Calculated properties

compound & space group & functional & result \\
\hline
Cu$_3$MgV$_4$O$_{14}$ & No. 1 & r2SCAN+U+rVV10, Reuss's bound at 300 K & Reuss bulk modulus at 300 K by r2SCAN+U 57.1 GPa \\
ScHfNb2C4 & R-3m & r²SCAN & calculated band gap 0.0 eV \\